Computed values

When Co (space group P63/mmc) (under a constant hydrostatic tension of 2 GPa, in tension along [0001], other stresses relaxed, stress and strain counted from the hydrostatic state) is calculated with PBEsol, the lowest normal-mode frequency of a small supercell at tensile strain ε = 7.5% (centre-of-mass translations omitted, negative for an unstable mode) is 2.37 THz and the lowest normal-mode frequency of a small supercell at tensile strain ε = 10% (centre-of-mass translations omitted, negative for an unstable mode) is 0.49 THz.
We ran r2SCAN on tantalum carbide (space group Fm-3m, no. 225) (under [111] uniaxial tensile stress) (remark: past the first instability in r2SCAN) and found that its lowest normal-mode frequency of a small supercell at tensile strain ε = 12.5% (centre-of-mass translations omitted, negative for an unstable mode) is -0.47 THz, its lowest normal-mode frequency of a small supercell at tensile strain ε = 15% (centre-of-mass translations omitted, negative for an unstable mode) is -1.42 THz, its lowest normal-mode frequency of a small supercell at tensile strain ε = 17.5% (centre-of-mass translations omitted, negative for an unstable mode) is -1.92 THz and its lowest normal-mode frequency of a small supercell at tensile strain ε = 27.5% (centre-of-mass translations omitted, negative for an unstable mode) is -7.04 THz.
When hafnium oxide (space group Pca2_1, no. 29) (polar orthorhombic, axes b < c < a, uniaxial tension along [001], other stresses relaxed) is calculated with r2SCAN, the lowest normal-mode frequency of a small supercell at tensile strain ε = 8.8% (centre-of-mass translations omitted, negative for an unstable mode) is 2.53 THz.
We ran r2SCAN on ruthenium dioxide (space group P4_2/mnm, no. 136) (rutile structure, shear on the (010) plane in the [001] direction, remaining stresses relaxed to zero) (remark: run without spin, though a magnetic state lies lower at the highest stress; past the first instability in r2SCAN) and found that its lowest vibrational frequency of a small supercell strained 26.2% in shear (rigid translations removed, imaginary shown as negative) is -2.31 THz.
When Ru (space group Fm-3m) (in uniaxial strain normal to (110), lateral lattice held) is calculated with r2SCAN (remark: run without spin, though a magnetic state lies lower at the highest stress; past the first instability in r2SCAN), the lowest normal-mode frequency of a small supercell at tensile strain ε = 6% (centre-of-mass translations omitted, negative for an unstable mode) is -2.27 THz, the lowest normal-mode frequency of a small supercell at tensile strain ε = 12% (centre-of-mass translations omitted, negative for an unstable mode) is -4.23 THz and the lowest normal-mode frequency of a small supercell at tensile strain ε = 18% (centre-of-mass translations omitted, negative for an unstable mode) is -5.06 THz.
When copper(I) iodide (space group F-43m, no. 216) (under [111] uniaxial tensile stress) is calculated with r2SCAN, the lowest normal-mode frequency of a small supercell at tensile strain ε = 13.8% (centre-of-mass translations omitted, negative for an unstable mode) is 1.05 THz.
We ran r2SCAN on barium fluoride (space group Fm-3m, no. 225) (fluorite, sheared on the (001) plane in the [100] direction, all other stresses relaxed to zero) (remark: past the first instability in r2SCAN) and found that its lowest vibrational frequency of a small supercell strained 31.5% in shear (rigid translations removed, imaginary shown as negative) is -0.95 THz and its lowest vibrational frequency of a small supercell strained 35% in shear (rigid translations removed, imaginary shown as negative) is -1.53 THz.
When ScN (space group Fm-3m) (in shear on (111) along [11-2], other stresses relaxed) is calculated with r2SCAN, the lowest vibrational frequency of a small supercell strained 7% in shear (rigid translations removed, imaginary shown as negative) is 2.89 THz.